Computed values

We ran r2SCAN meta-GGA on an In atom (bonded to 6 O; 3.41 Å from the defect) at an O vacancy holding one H (charge +1; as H on metal; the missing O was bonded to 1 In and 3 Ga; nearest metals Ga at 2.0 Å, Ga at 2.3 Å, Ga at 2.4 Å, In at 2.5 Å and Ga at 3.7 Å) in glassy InGaZnO₄ (remark: such values missed their lab check, which had only other elements; a learned potential made the glass; the sign means little, as η is near 1) and found that its QCC C_Q for In-115 is 175 MHz and its η (EFG) is 0.93.